[LDA] trigonal YGa3N4 (P3m1), Ge_N (site 1 of 4), 25% Ge (remark: doubtful): net magnetic moment of the simulation cell (spin only) = 0.001 μB, max. atomic spin moment ms = 0.001 μB
[r²SCAN] vacancy-ordered double perovskite cesium tin(IV) chloride (Fm-3m): longitudinal wave velocity of the polycrystalline aggregate = 2.434 km s⁻¹, isotropic aggregate VS = 1.373 km s⁻¹, θD from the mean sound velocity = 143.2 K
[PBEsol] hexagonal MgZn2O3 (P6_3mc), neutral V_Mg, 48-atom cell, from the pure elements: E_form = 8.2 eV
[PBEsol] NbSi2 (niobium disilicide), slab cut parallel to the (0001) plane, about 9 Å thick: workfunction = 4.0 eV